Within r²SCAN, neutral O in an interstitial position in 2H-TaSe2 (24-atom cell, Ta-rich growth conditions) (remark: doubtful: it includes the strain energy of another functional's geometry) is found to have a defect formation energy of -1.3 eV. A neutral In-on-Al antisite (site 1 of 2) in InGaAl2O6 (R3) (40-atom cell, from the pure elements) was studied in SevenNet-l3i5 (machine-learned potential), where its defect formation energy equals 4.4 eV. Within revTPSS, a neutral Zn vacancy (site 1 of 2) in Mg2CdZn2O5 (R3m) (30-atom cell, from the pure elements) (remark: doubtful: it includes the strain energy of another functional's geometry) is found to have a defect formation energy of 5.8 eV. Within HSE06@PBE, SnGeSi2O8 (Cmm2) is found to have a calculated widest gap in the density of states around EF of 4.361 eV and a calculated occupied-unoccupied gap of 4.361 eV.